Computed values

When CuHg2GaTeS3 in P1 is calculated with DFT (PBEsol), the energy of formation is -0.33 eV per atom.
When ScTiCu in P4/nmm is calculated with PBEsol+SOC (remark: doubtful: it includes the strain energy of another functional's geometry), the energy of formation is -0.10 eV per atom.
When MoGaSb in I4mm is calculated with DFT (PBEsol), the bulk modulus is 154 GPa.
We ran DFT (PBEsol) on CaPtPb2O6 in Cmmm and found that its bulk modulus is 119 GPa.
We ran DFT (LDA) on Ca3Se2Te in P-3m1 and found that its energy of formation is -1.95 eV per atom.
When YAuF6 in R-3 is calculated with DFT (r2SCAN) (remark: doubtful: it relaxed to a cell whose proportions differ from the given one's by over 8%), the energy of formation is -2.56 eV per atom.
We ran PET-MAD-S 1.6 (machine-learned potential) on Zn4Te3Se in P-43m and found that its volume is 27.0 Å³ per atom.
We ran DFT (r2SCAN) on Hf2SiO in P6_3/mmc (ε_biax = +1.5% in the (0001) plane, all other strains zero) and found that its mean distance to the nearest neighbour is 2.442 Å, its shortest distance from Si to its first shell of neighbours is 2.782 Å and its longest distance from Si to its first shell of neighbours is 3.074 Å.
We ran CHGNet 0.3.0+D3(BJ) (machine-learned potential) on KY2FeO6 in R-3 and found that its volume is 14.1 Å³ per atom.
We ran r2SCAN+D4 on Ca2CdTeO6 in R3 and found that its mean electron mass is 0.43 electron masses.
When Ir2CuAgAl4 in C222 is calculated with hybrid DFT (HSE06), the energy of formation is -0.72 eV per atom.
When LaHgSi in I41md is calculated with r2SCAN+SOC, the energy of formation is -0.68 eV per atom.